Formula  Symmetry  Case  Theory  Result
Sr3HfRuO7  I4mm  +0.8% biaxial strain in the (001) plane  MACE-MPA-0 (machine-learned potential)  volume per atom 14.4 A^3/atom
tetragonal TiZrSr2O6  I4/m  -  HSEsol  calculated lowest direct bandgap 4.244 eV